Computed values

DFT (PBEsol) gives In$_{2}$Ga$_{3}$N$_{2}$As$_{3}$ in #44 a heat of formation of -0.05 eV/atom.
r2SCAN meta-GGA predicts that TiNiAl$_{4}$ in #38 has a heat of formation of -0.40 eV/atom.
r2SCAN meta-GGA gives ZrIrRhNi in #47 a heat of formation of -0.65 eV/atom.
optB88-vdW gives LaNbS$_{4}$ in #88 (remark: doubtful: it includes the strain energy of another functional's geometry) a heat of formation of -1.57 eV/atom.
OFR2 gives Hf$_{3}$Rh$_{6}$Zn$_{2}$Ga in #71 (remark: doubtful: it includes the strain energy of another functional's geometry) a heat of formation of -0.86 eV/atom.
HSE06 hybrid DFT gives Fe2PdPtNi4B4 in Amm2 a heat of formation of -0.15 eV/atom.
r2SCAN+D3(BJ) gives ReMo$_{3}$Se$_{8}$ in #187 a heat of formation of -0.59 eV/atom.
r2SCAN meta-GGA predicts that CsRbSr$_{2}$As$_{2}$ in #99 has a heat of formation of -0.99 eV/atom.